Computed values

Compound	Symmetry	System	Method	Result	experiment
CdIn2SnP4	P-42m	temperature: 300	r2SCAN+rVV10	lattice thermal conductivity κ_L in the c direction at 300 K from the phonon BTE with the r2SCAN functional 26.98 W/mK	-
Cu2GeO3	P-1	temperature: 300	DFT (r2SCAN)	lattice thermal conductivity κ_L in the c direction at 300 K from the phonon BTE with the r2SCAN functional 7.11 W/mK	-
benitoite-type barium zirconium silicate	-	temperature: 300	DFT (r2SCAN)	lattice thermal conductivity κ_L in the c direction at 300 K from the phonon BTE with the r2SCAN functional 3.41 W/mK; lattice heat conductivity over linear thermal expansivity (λ_lat/α) at 300 K with the r2SCAN functional 0.86 MW/m	-
ReAlSi	I4mm	temperature: 300, grain: 20	r2SCAN+rVV10	lattice thermal conductivity κ_L in the c direction at 300 K from the phonon BTE with the r2SCAN functional 23.93 W/mK	-
ordered Sr0.5Ca0.5O	R-3m	temperature: 300, grain: 20	DFT (r2SCAN)	lattice thermal conductivity κ_L in the c direction at 300 K from the phonon BTE with the r2SCAN functional 8.34 W/mK	-
Cs2SnTe4	Pnma	temperature: 300	r2SCAN+rVV10	lattice thermal conductivity κ_L in the c direction at 300 K from the phonon BTE with the r2SCAN functional 0.40 W/mK	-
Cs5GeBi2As	Pnma	temperature: 300	DFT (r2SCAN)	lattice thermal conductivity κ_L in the c direction at 300 K from the phonon BTE with the r2SCAN functional 0.20 W/mK	-
indium arsenide (InAs)	R3m	temperature: 300, grain: 50	r2SCAN+rVV10	lattice thermal conductivity κ_L in the c direction at 300 K from the phonon BTE with the r2SCAN functional 22.44 W/mK; κ_L/κ_L,bulk for 50 nm grains at 300 K (r2SCAN+vdW) 23 %	InAs (cubic, F-43m): thermal conductivity 27.3 W/(m K) (300 K)
tungsten trioxide (WO3)	Aem2	temperature: 300	DFT (r2SCAN)	lattice thermal conductivity κ_L in the c direction at 300 K from the phonon BTE with the r2SCAN functional 3.63 W/mK	-
Y2Sc4O9	P63cm	temperature: 300	DFT (r2SCAN)	lattice thermal conductivity κ_L in the c direction at 300 K from the phonon BTE with the r2SCAN functional 6.78 W/mK	-
behierite (tantalum borate)	-	temperature: 300	DFT (r2SCAN)	lattice thermal conductivity κ_L in the c direction at 300 K from the phonon BTE with the r2SCAN functional 52.04 W/mK	-
ZnBe2S3	Imm2	temperature: 300	DFT (r2SCAN)	lattice thermal conductivity κ_L in the c direction at 300 K from the phonon BTE with the r2SCAN functional 26.48 W/mK	-